According to PET-OMat-S (machine-learned potential), Ta substituting for Hf in HfVMn4 (F-43m) (1 in 4) has a substitution energy of 0.04 eV.